With rev-vdW-DF2, we obtain for solid C14H29BN2 (SMILES C#CB(N(C(C)C)C(C)C)N(C(C)C)C(C)C) (molecular lattice, primitive orthorhombic, sp. gr. Pbca, Z = 8) a mean bond length ⟨d(B–C)⟩ of 1.557 Å, a mean bond length ⟨d(B–N)⟩ of 1.442 Å, a shortest intermolecular hydrogen–hydrogen contact distance of 2.22 Å, a smallest intermolecular C–H separation of 2.81 Å and a smallest intermolecular B–H separation of 3.03 Å.